Computed values

At the EAM (force field) level, Al2Cu (P-3m1) (uniaxial ε_[1-100] = +1.5%, ε⊥ = 0) (remark: doubtful: it relaxed to a cell whose proportions differ from the given one's by over 8%) shows an E_strained − E_unstrained of 1.905 meV/atom and an axial stress under uniaxial loading (tensile positive) of 2.821 GPa.
According to PBEsol, Al2PAs (P-4m2) (+3.6% shear strain between [100] and [001]) (remark: without LO-TO splitting) has a highest phonon wavenumber at q = 0 (without LO–TO splitting) of 416 cm-1.
At the PBEsol level, Ca2SrTi3O9 (Amm2) shows a unit-cell parameter a of 3.851 Å, a lattice parameter b of 16.39 Å, a unit-cell edge length c of 5.494 Å, a volumetric mass density of 4.360 g cm⁻³, a mean distance to the closest neighbouring atom of 2.000 Å and a minimum first-shell coordination distance d_min of Ca of 2.431 Å.
At the r2SCAN level, Hf2SiN4 (Fd-3m) (at the lattice parameters of Ge2SiN4) shows a mean distance to the closest neighbouring atom of 1.787 Å and an average distance from the Hf site to its 6 nearest neighbors of 2.053 Å.
At the GFN1-xTB (tight binding) level, TiO2 (P3_221) (uniaxial strain ∥ [1-100]: +0.8%) shows a conduction-band effective mass of 2.00 m₀. In the lab, unstrained TiO2 (anatase, I41/amd) shows an electron mass of 1 m_e (smallest effective mass, slightly oxygen-deficient).
At the PBE+D3(BJ) level, W3MoSe6Te2 (Pmm2) (+1% uniaxial strain along [001]) shows a maximum first-shell bond length around tungsten of 2.720 Å and a ⟨ε⊥⟩ of -0.180 %.
According to PBEsol, Sn3SiGe2O12 (P2) (remark: doubtful: it includes the strain energy of another functional's geometry) has a ΔEf of -1.7 eV atom⁻¹.
According to SevenNet-0 (machine-learned potential), Sn2PbSeTe2 (P3m1) (remark: without LO-TO splitting) has a highest phonon wavenumber at q = 0 (without LO–TO splitting) of 152 cm-1.